First-principles data

## Ga2Te5 (C2/m), sheet, 2 layers
HISS results
conduction band minimum below the vacuum level: 4.00 eV

## AlGa7P6As2 (Cmm2, no. 35), Te incorporated on the As sublattice, 1/4 substitution
DFT (r2SCAN) results
ΔE_sub: 1.57 eV

## ZrOTe (P4/nmm)
HSE06+D3 results
electron effective mass m*: 1.01 mₑ

## Zr2TeSe (Pmc21, no. 26)
SevenNet-0 (machine-learned potential) results
G_Hill: 35.86 GPa
E_VRH: 94.93 GPa
highest Gamma-point phonon wavenumber of the calculated cell: 196.2 cm-1
Voigt-Reuss-Hill Poisson ratio ν_VRH: 0.324
aggregate compressional wave velocity VP: 4.465 km s⁻¹
polycrystalline transverse sound velocity: 2.280 km s⁻¹